Simulation summary

crystal & symmetry & method & result \\
\hline
SrCr$_2$C$_2$ & I4/mmm & r²SCAN & lowest optical phonon at the zone centre (negative if imaginary) 75.01 cm⁻¹ \\
ZrCu$_2$Ge & P6$_3$/mmc & PBEsol & lowest optical phonon at the zone centre (negative if imaginary) 98.05 cm⁻¹; resistivity from phonons at 300 K (in the basal plane) 32.37 μΩ cm; resistivity from phonons at 300 K (along c) 45.87 μΩ cm; electron-phonon coupling constant λ 0.152; electrons' mean free path at 300 K 14.86 nm \\